Simulation summary

monoclinic HfO2 in P21/c, Fe on Hf's site, charge -1, 5 unpaired electrons, no free-carrier scattering, 1e20 defects/cm³ | r2SCAN + T-matrix and Boltzmann transport (remark: this method missed its lab check on dopants that give free carriers; the defect's scattering is probably a little low; leaves out scattering by the defect's spin or reorientation; the host's anharmonic force constants fit less well than usual) | average inverse relaxation time for phonon-defect scattering at 1.5 THz (force-constant change ΔK only) 5.7 ns⁻¹ | average inverse relaxation time for phonon-defect scattering at 2 THz (force-constant change ΔK only) 58 ns⁻¹ | average inverse relaxation time for phonon-defect scattering at 3 THz (force-constant change ΔK only) 68 ns⁻¹ | average inverse relaxation time for phonon-defect scattering at 4 THz (force-constant change ΔK only) 47 ns⁻¹ | average inverse relaxation time for phonon-defect scattering at 6 THz (force-constant change ΔK only) 56 ns⁻¹ | average inverse relaxation time for phonon-defect scattering at 8 THz (force-constant change ΔK only) 62 ns⁻¹
the reaction cyclo[C(CHCH3)CHCHCHCHCH]* + O* → cyclo[C(CHCH2)CHCHCHCHCH]* + OH* on Ru(10-11) | RPBE//rev-vdW-DF2 | E_TS − E_IS, with the reactants adsorbed separately as the initial state 1.44 eV
bare W(110), HfI4 adsorbed on a full inhibitor layer of bis(dimethylamino)dimethylsilane (bound by SiMe2(NMe2)2 → SiC4H12N* + C2H6N*; 1.3 per nm²), less one molecule per cell,, 1.48 nm² cell, gas at 10 Pa | transition-state theory on r2SCAN+rVV10 (remark: not checked against measurements; with estimated vibrations) | common logarithm of the fraction of sites occupied by the intact molecule at equilibrium at 250 °C, disregarding reactions 0.0
a-In–Ga–Zn–O with cation ratio In:Ga:Zn = 1:1:2, O atom (bonded to 3 Zn at 1.90 to 1.94 Å), defect-free, quenched sample 2 | r²SCAN (remark: such values missed their lab check; a learned potential made the glass) | ¹⁷O quadrupole coupling C_Q (eQV_zz/h) 3.85 MHz | electric field gradient asymmetry parameter 0.40
Mo (molybdenum) in Im-3m, No. 229, under a constant hydrostatic pressure of 4 GPa, in shear on (112) along [-1-11], other stresses relaxed, stress and strain counted from the hydrostatic state | r²SCAN | true stress in shear at 19.2% strain 16.9 GPa | true stress in shear at 21% strain 16.2 GPa
In substituting for one Pd atom at a depth of 3.9 Å in Pd(100) | r2SCAN+rVV10 on rescaled rev-vdW-DF2 geometries (remark: the same calculation in rev-vdW-DF2 missed its lab check on pure metals) | substitution energy of In for Pd (In referenced to gas-phase InH3 minus 3/2 H2, Pd to solid Pd) -4.19 eV
α-quartz SiO2 in P3221, C on O's site next to Mg on Si's site, charge 0, spin 1, about C1 symmetry, nucleus: O with 2 Si at 1.61 to 1.62 Å, 2.84 Å from the atom with the most spin | HSE06 (remark: the ground state is unsure) | smallest-magnitude principal value of the ¹⁷O hyperfine tensor -3.20 MHz | ¹⁷O principal hyperfine coupling constant (middle by magnitude) -4.23 MHz | ¹⁷O principal hyperfine coupling constant (largest in magnitude) -12.7 MHz | core-polarization contribution to the ¹⁷O isotropic hyperfine coupling constant 2.59 MHz
gaseous GeH(NH2)3, name: triaminogermane | ωB97X-D3(BJ) | zero-point energy correction 2.354 eV